Computed values

PBEsol on r2SCAN geometries run on titanium carbide (TiC) (Fm-3m, cubic), dissolved Li, rich limits set by the pure elements or spontaneous vacancies, ignoring other compounds (remark: the same calculation in r2SCAN missed its lab check; this route is in doubt) finished: activation energy for Ti-vacancy-mediated diffusion at equilibrium under Ti-rich conditions, referenced to the most stable site = 9.22 eV, equilibrium activation energy for diffusion by the Ti vacancy mechanism, relative to its most stable site (C-rich limit) = 7.88 eV
r2SCAN+rVV10 run on hydroxylated h-La2O3(0001) slab carrying 10.0 OH groups per nm², band of the O-H stretch of weakly hydrogen-bonded OH bonded to three La (the lower in wavenumber of 2 such; one mode per cell) at the reacting site before the step O-H* + O-HfCl3* → (O)2HfCl2* + HCl (earlier: HfCl4 binds at O-H and loses Cl as HCl), 1.2 nm² cell (remark: such values missed their lab check in r2SCAN+rVV10; one of several forms of this termination; rough for a hydrogen-bonded group) finished: 0→1 transition wavenumber (Morse oscillator estimate) = 3480 cm^-1
r2SCAN+rVV10 run on SiH2Cl2 adsorbed on GaN(0001) with 3/4 of the surface Ga atoms capped by H, coverage 0.95 per nm², intact (remark: the slab has an unscreened polarization field; at best metastable, as a reacted form is lower in r2SCAN+rVV10; a bond of the surface opens) finished: adsorbate charge state from Bader charge analysis (net charge, electron gain negative) = 0.07 e, ΔE_vac on adsorption = -0.77 eV
HSE06 on r2SCAN+rVV10 geometries run on AlN, layered hexagonal, buckling suppressed by constraint, cation-site dopants Be (12.5%) and Ti (12.5%), stress-free, one quasi-random Al36Be6Ti6N48 cell (remark: this method missed its lab check) finished: calculated energy gap (counting any defect levels) = 2.1 eV
HSE run on arsenic vacancy near the Al2O3/In0.5Ga0.5As(110) interface, 5.0 Å into the In0.5Ga0.5As from interface 1, the upper (110) face of In0.5Ga0.5As against Al2O3, at a site bonded to 2 Ga + 2 In (remark: one site in one model; this method missed its lab check) finished: isotropic 115In hyperfine splitting constant of the atom bearing the most spin density, in the -2 charge state = 2451.0 MHz
HSE06-D3(BJ) run on NH2/NH-terminated β-Si3N4(0001) (6.0 NH2 nm⁻², 6.0 NH nm⁻²), band of the Si-N stretch of NH bonded to Ru and Si (one mode per cell) at the reacting site after the step N-H* + RuCp2 → N-Ru(C5H5)* + CpH, 1.5 nm² cell (remark: such values missed their lab check in r2SCAN+rVV10; the product may have lower forms) finished: ω_harm = 906 cm^-1
r2SCAN on r2SCAN+rVV10 geometries run on bare β-Ga2O3 (010) surface, reacted AlEt3 (split into C4H10Al (on Ga and O) and C2H5 (on Ga)), coverage 0.73 per nm² (remark: the surface is metastable, as it has a lower form; other products may be lower) finished: adsorption-induced vacuum level shift ΔE_vac (relative to the surface without adsorbate) = -0.74 eV
harmonic transition-state theory on RPBE//rev-vdW-DF2 run on elementary step (CH3)3CNH2* ⟶ CH3C(CH2)(CH3)NH2* + H* on a Ru(0001) surface precovered with 2,4-dimethylpentadienyl (C7H11) at 1.3 nm⁻², 1.59 nm² cell, dmpd: 2,4-dimethylpentadienyl (remark: may be too fast, as any rise to the separated fragments isn't counted) finished: log10 k_fwd (s⁻¹) at 200 °C = 3.5, log10 k_fwd (s⁻¹) at 300 °C = 5.0, log10 k_fwd (s⁻¹) at 400 °C = 6.1